1. GaAs (gallium(III) arsenide), substitutional oxygen impurity at the arsenic site paired with a substitutional silicon impurity at the gallium site, charge -1, spin 1/2, about Cs symmetry, nucleus: Ga with 3 As at 2.53 to 2.69 Å and 1 Ga at 2.84 Å, with the most spin, mean of 2 alike: PBEsol on HSE06 geometries (remark: this charge is never the stable one; not a gapped ground state in this method; the isotropic part lacks core polarization) isotropic ⁶⁹Ga hyperfine coupling a 1617 MHz, axial ⁶⁹Ga hyperfine coupling b (A∥ = a + 2b) 9.32 MHz
2. beta-Ga2O3 (C2/m), Re on Ga's site, charge +2, spin 1, on the Ga site with 6 O at a mean 2.00 Å, about C1 symmetry, nucleus: Ga with 4 O at 1.81 to 1.92 Å, 3.41 Å from the atom with the most spin: HSE06 hybrid DFT (remark: the isotropic part lacks core polarization) isotropic ⁶⁹Ga hyperfine coupling a 31.4 MHz, axial ⁶⁹Ga hyperfine coupling b (A∥ = a + 2b) 2.12 MHz